First-principles data

Crystal; Space group; Case; Theory; Clamped-ion permittivity ε∞ used for AMSET transport calculations
cubic ordered Mg0.75Zn0.25Te; P-43m; -; perturbation theory (r2SCAN); 5.6
BaLa2O4; Fd-3m; -; perturbation theory (r2SCAN); 3.7
zinc-blende CdS; -; temperature: 900, bands: hse06, carriers: holes, doping: 19; perturbation theory (r2SCAN); 5.5
trigonal CaAg2Te2; P-3m1; -; perturbation theory (r2SCAN); 8.0
orthorhombic ZrGeTe4; Cmc2_1; -; perturbation theory (r2SCAN); 13.5
orthorhombic BiNbO4; Pnna; -; perturbation theory (r2SCAN); 5.6
monoclinic CuCdAlS3; Cm; -; perturbation theory (r2SCAN); 6.1
monoclinic LuZnGaO4; P2/m; temperature: 600, bands: hse06, carriers: holes, doping: 19; perturbation theory (r2SCAN); 3.9
monoclinic Cu2SiSe3; Cc; -; perturbation theory (r2SCAN); 10.2
orthorhombic CuPdSbS3; P2_12_12_1; -; perturbation theory (r2SCAN); 17.3
monoclinic TeSe5; C2; -; perturbation theory (r2SCAN); 12.8
orthorhombic Cu2ZnGeS4; -; temperature: 600, bands: hse06, carriers: holes, doping: 19; perturbation theory (r2SCAN); 7.7